Crystal, Space group, Method, Rms displacement along one axis at 0 K (Pd) [Å], Rms displacement along one axis at 0 K (Si) [Å]
Pd2Si, P-62m, r2SCAN meta-GGA, 0.039, 0.051